Simulation summary

With PBEsol, we obtain for Na2TiTeO6 [#146] ((0001) plane strained biaxially by -1.6%) (remark: without LO-TO splitting) a top zone-centre optical mode of 689 cm-1.
Calculations on Heusler TiCo2Al [Fm-3m] (+2% uniaxial strain along [110], other dimensions held) with r2SCAN yield a mean nearest-neighbor separation of 2.511 Å, a shortest Co–X distance (X in the first shell) of 2.511 Å and a distance from Co to its farthest first-shell neighbor of 2.545 Å.
Calculations on GeSi7 [#25] (uniaxial strain ∥ [001]: +1%) with PBEsol yield a strain energy E_s of 0.746 meV per atom and a uniaxial tensile stress (negative in compression) of 1.188 GPa.
Calculations on Sb6GaP3As4 [#160] (lattice parameters set to In6GaP3As4 values) with PBEsol (remark: without LO-TO splitting) yield a top zone-centre optical mode of 241 cm-1.
Calculations on BeCu2SiSe4 [#121] with r2SCAN yield a mean atomic volume of 19.7 A^3/atom.
Calculations on rutile-type iridium(IV) oxide with HISS yield a density of states within about 0.2 eV of the Fermi energy of 0.358 states/eV per atom.
With MACE-MPA-0 (machine-learned potential), we obtain for ScPdSn [#216] a formation enthalpy of -0.84 eV per atom.
Calculations on Ti3Ta3Si4 [#38] with AM05 yield a density of states within about 0.2 eV of the Fermi energy of 0.333 states/eV per atom.
With LAK, we obtain for MnGa2Sn6 [P-62m] (remark: not the ground state) a density of states within about 0.2 eV of the Fermi energy of 0.513 states/eV per atom and a largest on-site spin moment of 3.666 μB.
Calculations on InGaNAs [Pmn21] with r2SCAN yield a minimum optical phonon frequency ω_min at the Γ point (imaginary modes negative) of 62.01 cm-1.
With PET-OMAD-S (machine-learned potential), we obtain for MgCd2BeSSe3 [#6] (remark: without LO-TO splitting) a top zone-centre optical mode of 439 cm-1.
Calculations on Zr3TiO [#221] with SCAN+rVV10 yield a density of states within about 0.2 eV of the Fermi energy of 0.796 states/eV per atom.
With HSE06, we obtain for SnAs3 [Pmm2] (remark: doubtful) an average band velocity magnitude at E_F of 8.975 10⁵ m/s.
With r2SCAN, we obtain for BaSrAg2Se3 [#8] a directionally averaged hole effective mass (harmonic mean) of 0.478 mₑ and a Ba2Ag2Se3–Sr2Ag2Se3 mixing energy (C2/m endmembers as reference) of 8.739 meV per atom.
Calculations on wurtzite beryllium selenide [#186] ((11-20) plane strained biaxially by +3%) with GFN1-xTB (tight binding) yield a strain energy E_s of 19.44 meV per atom and a half-trace of the in-plane stress tensor (compression negative) of 5.805 GPa.
With r2SCAN, we obtain for CoPdCu2N [P4/mmm] (remark: doubtful: the run may have ended in a false, metastable or unconverged electronic or spin state) a minimum optical phonon frequency ω_min at the Γ point (imaginary modes negative) of 120.4 cm-1.